compound, symmetry, case, functional, remark, result
"aqueous conversion of [Sn(OH)2(H2O)] (distorted trigonal pyramidal, singlet) to [Sn(OH)2(H2O)2] (seesaw, singlet)", -, water in the balanced reaction taken as liquid, LC-ωPBE-D3(BJ)/SMD//B3LYP-D4 with no outer waters, not checked against measurements, standard Gibbs energy change at 25 °C 12.0 kJ/mol
oxygen interstitial defect in amorphous In-Ga-Zn oxide of metal composition In:Ga:Zn = 10:1:1, -, "charge -2, as an oxide ion, with O bonded to Zn at 2.03 Å, In at 2.18 Å, In at 2.35 Å, In at 2.35 Å", DFT-r2SCAN, a learned potential made the glass, "highest harmonic wavenumber of the defect's atoms, with the host held 442 cm-1; Bader charge of that O -1.30 e"
polar orthorhombic (Pca21) HfO2 with Sc on 9.38% of the cation sites and P on 9.38% of the cation sites, -, "stress-free, one quasi-random Hf26Sc3P3O64 cell, single domain, axis 1 the long one and 3 along the polarization as counted from fluorite", DFT-PBEsol, not checked against measurements, piezoelectric constant e31 -1.55 C/m²; piezoelectric constant e32 -1.42 C/m²; piezoelectric constant e15 -0.14 C/m²; piezoelectric constant e24 0.71 C/m²
t-HfO2:Al (P42/nmc) with 6.25% Al on the cation sublattice and 1.56% charge-compensating V_O on the O sublattice, -, "epitaxially strained to the (001) plane of the polar phase at -2% biaxial strain, in its own lowest-energy orientation, single Hf30Al2O63 SQS", HSE06 on r2SCAN+rVV10 geometries, "not checked against measurements; the tetragonal cell is distorted, and is tetragonal only on average", highest filled level relative to the polar Pca21 film's (aligned at the anions) -0.13 eV; lowest empty level relative to the polar Pca21 film's (aligned at the anions) 0.21 eV
"ClF3 on dehydrated amorphous SiO2 with strained, exposed Si and 1.4 free OH/nm²", -, "coverage 0.69 per nm², reacted: split into OFCl (with O from the surface, unbound) and 2 × F (on Si), 2 Cl-F bonds opened", HSE06-D3//r2SCAN+rVV10, "the same calculation in r2SCAN+rVV10 missed its lab check; one small patch, and a learned potential made the glass; the surface is metastable, as it has a lower form; other products may be lower", reactive adsorption energy from the gas (negative if exothermic) -4.49 eV
cyclo[CCHCH(O)CHCHCH]* → cyclo[CCCH(O)CHCHCH]* + H* on Ru(10-15), -, -, rev-vdW-DF2, -, C-H distance in the transition state (breaking bond) 1.55 Å; magnitude of the transition state's imaginary frequency (rigid slab) 822 cm-1; net Bader charge on the adsorbate in the transition state -1.29 e; zero-point correction to the forward barrier -0.14 eV
amorphous In-Ga-Zn oxide (In:Ga:Zn = 2:1:1), -, "O atom (bonded to 2 In and 1 Ga at 1.90 to 2.11 Å), defect-free, quenched sample 5", r2SCAN with semicore states, such values missed their lab check; a learned potential made the glass, quadrupole coupling C_Q of ¹⁷O 4.73 MHz
single NbOCl2 sheet adopting the NbOI2 crystal structure, -, "at -2% strain along the halogen-bridged axis with the other axis held, in a form with the cell's two metals shifted opposite ways, on the polar form's lattice", DFT-PBEsol, not checked against measurements, energy relative to the polar form 11.49 meV per 8-atom cell
Si, Fd-3m, "In on Si's site at the 30° Shockley partial, Burgers vector 1/6⟨112⟩, line along ⟨110⟩, glide plane (111), core structure: glide set, with its core atoms paired along the line, one defect per 15.4 Å of line", dielectric-dependent r2SCAN hybrid on r2SCAN geometries, the same calculation in r2SCAN missed its lab check, "binding energy to the dislocation (positive if they attract, charge -1) 0.52 eV"
a single Cu adatom on Cu(100) with Cr in a quarter of its top layer, -, -, DFT-PBEsol, the added element's arrangement is assumed, distance to the nearest Cu atom (at the easiest hop's saddle) 2.26 Å; height above the clean surface's outermost atom (at the easiest hop's saddle) 1.77 Å; Bader charge (at the easiest hop's saddle) -0.11 e; magnitude of its Hirshfeld spin moment (at the easiest hop's saddle) 0.12 μB
4H-SiC, P63mc, "Ag on C's site, on the 2b site with 4 Si neighbours at a mean 1.88 Å", DFT-HSE06, a lower state may be missing, zero phonon line (hole capture at charge +1) 1.63 eV; relaxation energy (hole capture at charge +1) 0.26 eV; mean phonon energy (hole capture at charge +1) 75 meV; classical barrier to nonradiative capture (hole capture at charge +1) 1.82 eV; emission peak if radiative (hole capture at charge +1) 1.37 eV; emission width at 300 K (hole capture at charge +1) 0.35 eV
wurtzite AlN with Lu on 33.3% of the cation sites, -, "(0001) film at -2% biaxial strain, one quasi-random Al32Lu16N48 cell, uniform polarization reversal through the layered hexagonal structure", r2SCAN+rVV10, this method missed its lab check; real films switch at far lower fields, intrinsic coercive field from the path's steepest slope (forward) 37.4 MV/cm; intrinsic coercive field from the path's steepest slope (backward) 37.6 MV/cm
"the aqueous conversion of [Ca(HO2)(H2O)6]⁺ (distorted dodecahedral, singlet, ligand bound by 1 O and 1 OH, protonated at coordinated O) to [Ca(HO2)(H2O)7]⁺ (square antiprismatic, singlet, ligand bound by 1 OH, protonated at coordinated O)", -, "balanced by liquid water; ligand, in any protonation state: peroxide", PBE0-D3(BJ)/SMD//B3LYP-D4 with no outer waters, not checked against measurements, standard Gibbs energy change at 25 °C 6.3 kJ/mol
Si substituting for Al at the coincidence interface of NiAl(110) with Si-terminated 3C-SiC(111), -, "A = 1.16 nm² per solute, coincidence lattice of 10:14 surface meshes, azimuthal rotation 10.9°, SiC strained by 1.4% and -0.6%", DFT-r2SCAN, "not checked against measurements; an idealized interface, with no sites tried inside the SiC", segregation energy from a substitutional site in bulk NiAl (negative if bound) (most stable site) -0.55 eV
Sn segregated at the Σ5 (310)[001] symmetric tilt grain boundary in fcc Rh, -, one solute per 0.91 nm² of boundary area, DFT-r2SCAN, not checked against measurements, free-surface segregation energy from a substitutional site in bulk Rh (negative if bound) (solute at its most stable site on either fracture surface) -1.84 eV
gas-phase dissociative ionization e⁻ + CuF(vtms) → Cu(vtms)⁺ (rearranged) + F + 2 e⁻, -, vtms: vinyltrimethylsilane, PBE0-D3(BJ)//ωB97X-D3(BJ), not checked against measurements, thermochemical threshold energy at 0 K 11.00 eV
"reaction Si(SiH3)2F-SiH3 + H2O (Si-Si cleavage, aqueous, Si cluster model)", -, "microsolvated by 3 additional waters, in pure water, associative channel", ωB97M-V/C-PCM//B3LYP-D4, this method missed its lab check; the change with temperature is unreliable, "log10 of the Eyring rate per bond in s⁻¹ (80 °C, in pure water) -5.5; log10 of the Eyring rate per bond in s⁻¹ (160 °C, in pure water) -3.5"
surface reaction CCHC(C)O_ads → CCC(C)O_ads + H_ads on single-crystal Mo(321), -, -, r2SCAN+rVV10//rev-vdW-DF2, the same calculation in rev-vdW-DF2 missed its lab check, activation barrier from the adsorbed reactant 0.91 eV
HfZrO4, Pc, "interstitial O, polar orthorhombic phase, Hf and Zr in alternate (001) planes, charge -1, spin 1/2, about C1 symmetry, nucleus: Zr with 8 O at 2.07 to 2.51 Å, 2.11 Å from the atom with the most spin", r2SCAN on HSE06 geometries, this charge is never the stable one; the isotropic part lacks core polarization; in a test radical the isotropic part was over 25% off the all-electron value, axial ⁹¹Zr hyperfine coupling b (A∥ = a + 2b) -0.87 MHz
hexagonal lanthanum oxide, "P-3m1, #164", "pair made of an interstitial H atom and an O monovacancy, most stable configuration of each charge state", DFT-HSE06, the spin is unsure; the supercell may bias an open shell's anisotropy; not checked against measurements, "change in formation energy at a hydrostatic volume change of -1.5% (charge -2, Fermi level at the valence band top) 61 meV; change in formation energy at a hydrostatic volume change of +1.5% (charge -2, Fermi level at the valence band top) -73 meV; change in formation energy at -2% biaxial strain in the (001) plane (charge -2, Fermi level at the valence band top) 105 meV; change in formation energy at +2% biaxial strain in the (001) plane (charge -2, Fermi level at the valence band top) -354 meV; change in formation energy at -1% strain under uniaxial stress along [100] (charge -2, Fermi level at the valence band top) -55 meV; change in formation energy at +1% strain under uniaxial stress along [100] (charge -2, Fermi level at the valence band top) -48 meV"
amorphous indium gallium oxide with an atomic In:Ga ratio of 1:5, -, "Ga atom (neighbours O at 1.80, 1.85 and 1.93 Å; H at 1.59 Å; nearest metal Ga at 2.72 Å; 1.59 Å from the defect) at an O vacancy holding one H (charge +1; as H on metal; the missing O was bonded to 3 Ga; nearest metals Ga at 1.8 Å, Ga at 2.2 Å, Ga at 2.3 Å, Ga at 2.8 Å and Ga at 3.4 Å)", DFT-r2SCAN, "not checked against measurements; a learned potential made the glass; without the cell's charged background, about 0.2 eV higher per unit of positive charge; with the core hole its sign may differ", initial-state Ga 1s binding-energy shift (relative to its element's mean in the defect-free film) 0.42 eV; initial-state Ga 1s binding-energy shift (relative to the same atom without the defect) 0.32 eV
gaseous CuH2, -, name: copper dihydride, ωB97M-V//ωB97X-D3(BJ), -, change in the anion's energy on relaxing from the neutral's geometry -0.88 eV
"hydroxylated β-Ga2O3(010), with 5.8 terminal OH and 5.8 bridging OH per nm²", -, "reaction O-H* + ZnCl2 → O-ZnCl* + HCl (first ligand exchange), 1.37 nm² cell", r2SCAN+rVV10, -, zero-point correction to the reaction energy (from the separated reactants to the separated products) -0.11 eV
dipolar dissociation (DD) channel e⁻ + CoOI2 → O⁻ + [CoI2]⁺ + e⁻ (gas phase), -, -, B2GP-PLYP-D3(BJ)//ωB97X-D3(BJ), not checked against measurements; a ground state's spin is unsure, thermochemical threshold energy at 0 K 9.76 eV